Compound  Space group  Case  Functional  Calculated band gap E_g [eV]
Ni2Fe2Mn  R-3m  -  r2SCAN+rVV10  0.00
AuNi3Sb8  R-3  (0001)-oriented surface, slab thickness = 7.3 Å  HSE06  0.00
CuScSe2  -  (110) slab, approximately 11 Å thick, indexed in the ordered unit cell, with S on the outermost Se sites  HSE06  1.85
Cu3Rh3Ir  P63/m  (0001)-oriented surface, slab thickness = 10.8 Å  HSE06  0.00
AuPtScMg  F-43m  -  HSE06  0.00
Y3CuZn2  P4/mmm  -  HISS  0.00
Ti2NbC3  P-3m1  (10-10)-oriented surface, slab thickness = 8.0 Å  HSE12  0.00
IrRu2  P-3m1  (10-10)-oriented surface, slab thickness = 7.0 Å  v2-sregTM  0.00